compound, space group, system, method, remark, result
Si7Se2, I-4m2, -, r2SCAN+rVV10, -, bulk modulus K 45 GPa
rhombohedral Zn₃N₂, "R-3c, no. 167", -, HSE06 hybrid DFT, -, total magnetic moment per atom 0.0 Bohr magnetons per atom
monoclinic Sr₃Lu₄O₉, "P2/m, no. 10", -, "r2SCAN0, of the electrons alone, at long wavelengths", -, linear birefringence 0.098; refractive index (RI) 1.715
BaPTe3, P21/c, "temperature: 900, bands: hse06, carriers: holes, doping: 19", phonons at Γ and the response to a field (r2SCAN), -, total (electronic + ionic) dielectric constant passed to AMSET 11.4; effective energy of the polar optical phonons 12 meV
monoclinic Sr₃Ag₈TiNb₃O₁₃, "C2, no. 5", -, r2SCAN+rVV10, -, calculated E_gap 0.0 eV
NaMgBrCl2, Pnma, "(010) surface, another cut", r2SCAN meta-GGA, -, surface energy γ 0.3 J/m2
rhombohedral Pt₃Hf₄SnS₁₆, "R-3m, no. 166", -, r2SCAN+rVV10, -, enthalpy of formation -1.1 eV atom⁻¹
LuCu, Pnma, -, r2SCAN+rVV10, -, "middle principal plasma frequency normalised by the highest 0.93; total solar absorptance of a smooth, flat surface 36 %; visible light transmission (VLT) at 10 nm film thickness 35 %"
orthorhombic CuTa₄Te₄, "Pbam, no. 55", -, r2SCAN meta-GGA, -, transport spin polarization (negative if minority spins dominate) 0.00 %; smallest unscreened plasma frequency for any polarisation direction 0.89 eV; maximum plasma frequency (r2SCAN) 3.23 eV; product of bulk resistivity and electron mean free path 26.9 10⁻¹⁶ Ω m²; ρλ along the best axis 11.1 10⁻¹⁶ Ω m²; resistivity–mean free path product along the least favorable axis 111.1 10⁻¹⁶ Ω m²
hexagonal Na₃Li₃BeO₄, "P6₃mc, no. 186", -, r2SCAN meta-GGA, -, total magnetic moment per atom 0.0 Bohr magnetons per atom
YAlN2, P3121, -, HSE06 hybrid DFT, -, calculated minimum direct band gap 4.70 eV; calculated E_g (with SOC) 4.46 eV; crystal density 4.58 g/cm³; energy above the lowest-energy combination of other phases 145 meV/atom
tetragonal Tl₂BaSnTe₄, "I-42d, no. 122", -, r2SCAN+rVV10, "without scattering by electrons; metallic, and in good metals electrons carry most of the heat; the lattice part leaves out scattering by electrons, so may be too high", "κ_lat along the a axis at 300 K from the phonon Boltzmann equation in r2SCAN 0.35 W/m-K; lattice thermal conductivity along the b axis at 300 K (BTE, r2SCAN) 0.35 W/m-K; phonon thermal conductivity along the c axis at 300 K from r2SCAN Boltzmann transport calculations 0.47 W/m-K; mean κ_lat at 300 K with no phonon–isotope scattering (r2SCAN phonon BTE) 0.39 W/m-K; lattice contribution to the thermal conductivity at 300 K, maximized over direction (Boltzmann equation, r2SCAN functional) 0.47 W/m-K"